| Formula | Symmetry | System | Functional | Result |
|---|---|---|---|---|
| Sr2NbVO7 | Cmc21, #36 | - | PBE+U | E_form -3.06 eV/atom |
| TiSnS3Se | - | 2D sheet, ε_biax = +1% in plane | LDA | average nearest-neighbor distance 2.461 angstrom; vertical distance between the top and bottom atoms 3.007 angstrom; shortest S–neighbor distance in the first coordination shell 2.379 angstrom; largest S–ligand distance in the first coordination shell 2.657 angstrom |